Computed values

With HSE06, we obtain for lead(II) sulfite (Pnma) a theoretical minimum direct energy gap of 4.97 eV, a theoretical band-gap energy (incl. SOC) of 4.37 eV and a theoretical direct band gap with SOC of 4.37 eV.
With HSE06, we obtain for CH2O2·HF (Pnma) a theoretical minimum direct energy gap of 7.65 eV and a theoretical band-gap energy (incl. SOC) of 7.53 eV.
Calculations on NaTbP4O12 (P2_1/c) with HSE06 (remark: 4f levels left out) yield a theoretical minimum direct energy gap of 7.71 eV.
With HSE06, we obtain for Ba4Nb2O9 (P6_3/m) a theoretical minimum direct energy gap of 5.16 eV and a theoretical band-gap energy (incl. SOC) of 5.16 eV.
Calculations on Am2VO4 (I4/mmm) with HSE06 yield a theoretical minimum direct energy gap of 0.69 eV.
Calculations on EuHAt (P4/nmm) with HSE06 yield a theoretical minimum direct energy gap of 2.70 eV and a theoretical band-gap energy (incl. SOC) of 2.20 eV.
Calculations on Li3CmTe3 (R-3) with HSE06 yield a theoretical minimum direct energy gap of 3.06 eV and a theoretical band-gap energy (incl. SOC) of 2.10 eV.
Calculations on Li3AsSe4 (Pmn2_1) with HSE06 yield a theoretical minimum direct energy gap of 2.46 eV and a theoretical band-gap energy (incl. SOC) of 2.34 eV.
With HSE06, we obtain for V2OF4 (C2/c) a theoretical minimum direct energy gap of 2.93 eV.
Calculations on LiBaSbSe3 (Pbam) with r2SCAN+rVV10 yield a theoretical minimum direct energy gap of 1.75 eV and a theoretical band-gap energy (incl. SOC) of 1.65 eV.
With r2SCAN+rVV10, we obtain for Ba3Al3As5 (R-3c) a theoretical minimum direct energy gap of 1.68 eV.
With HSE06, we obtain for TmCu3S3 (R-3) (remark: 4f levels left out) a theoretical minimum direct energy gap of 2.54 eV.
Calculations on Sr2CrWO6 (P21/c) with HSE06 yield a theoretical minimum direct energy gap of 0.69 eV.
With HSE06, we obtain for LaMo2F11 (Ibam) a theoretical minimum direct energy gap of 2.91 eV.
With r2SCAN, we obtain for Li3PtSc3O8 (R-3m) a theoretical minimum direct energy gap of 2.60 eV and a theoretical band-gap energy (incl. SOC) of 2.46 eV.
With HSE06, we obtain for Ba2CaTe3 (Fddd) a theoretical minimum direct energy gap of 2.21 eV, a theoretical band-gap energy (incl. SOC) of 1.92 eV and a theoretical direct band gap with SOC of 1.92 eV.
Calculations on SrCdGeCl6 (P4_2nm) with HSE06 yield a theoretical minimum direct energy gap of 4.12 eV and a theoretical band-gap energy (incl. SOC) of 4.07 eV.
With HSE06, we obtain for MnFeBr6 (C2/c) a theoretical minimum direct energy gap of 1.25 eV.
With r2SCAN, we obtain for Cs4PuF7 (C2/m) a theoretical minimum direct energy gap of 1.36 eV and a theoretical band-gap energy (incl. SOC) of 1.10 eV.
With HSE06, we obtain for C15H13BrCl2N2O3 (P-1) a theoretical minimum direct energy gap of 3.74 eV and a theoretical band-gap energy (incl. SOC) of 3.74 eV.
Calculations on BaAgPuSe3 (Cmcm) with HSE06 yield a theoretical minimum direct energy gap of 1.76 eV.
Calculations on Mn(H2PO2)2 (R-3) with r2SCAN yield a theoretical minimum direct energy gap of 3.76 eV.
With HSE06, we obtain for Tl3LaNp2Se6 (C2/m) a theoretical minimum direct energy gap of 2.31 eV.
With HSE06, we obtain for Er2Ru2O7 (Fd-3m) (remark: 4f levels left out) a theoretical minimum direct energy gap of 1.77 eV.